DFT results

When Ti₃MoRh₂(101̄0) surface (space group P3̄m1) (d_slab = 7.5 Å) is calculated with r2SCAN, the E_surf is 2.68 J/m².
We ran LDA on the (010) surface of Cu2InSeS2 (space group Cc) (5.8 Å film) (remark: doubtful: it includes the strain energy of another functional's geometry) and found that its E_surf is 0.76 J/m².
When Ti₆MoCo₅(010) surface (space group Cmmm) (d_slab = 6.3 Å) is calculated with MACE-MPA-0 (machine-learned potential), the E_surf is 2.08 J/m².
We ran LAK on beta-Ge₃N₄(0001) surface (space group P6₃/m) (d_slab = 7.7 Å) (remark: doubtful: it includes the strain energy of another functional's geometry) and found that its E_surf is 2.30 J/m².
We ran PBEsol on Sr₂MgZnBi₄(100) surface (space group I4̄m2) (d_slab = 9.1 Å) and found that its E_surf is 0.56 J/m².
When CdHg₂Te₃(110) surface (space group F222) (d_slab = 6.0 Å) is calculated with HSE06 (remark: doubtful: it includes the strain energy of another functional's geometry), the E_surf is -0.30 J/m².
We ran MS0 on Nb₂Co₂In(100) surface (space group P4/mbm) (d_slab = 7.0 Å) (remark: doubtful: it includes the strain energy of another functional's geometry) and found that its E_surf is 2.31 J/m².
We ran r2SCAN+SOC on Nb₂RuTe₄(110) surface (space group C2/m) (d_slab = 10.6 Å) (remark: doubtful: it includes the strain energy of another functional's geometry) and found that its E_surf is 0.67 J/m².
We ran PET-OMat-S (machine-learned potential) on Si₂CSn(100) surface (space group Fmm2) (d_slab = 9.2 Å) and found that its E_surf is 0.94 J/m².
We ran PBEsol on LaTaGe(100) surface (space group P4/nmm) (d_slab = 8.1 Å) and found that its E_surf is 1.62 J/m².
When SrCa₅Se₆(010) surface (space group C2/m) (d_slab = 18.9 Å) is calculated with HSE06, the E_surf is 0.86 J/m².
When the (010) surface of Pt6Ge3Si (space group Amm2) (3.5 Å film) is calculated with PET-OMat-S (machine-learned potential), the E_surf is 0.70 J/m².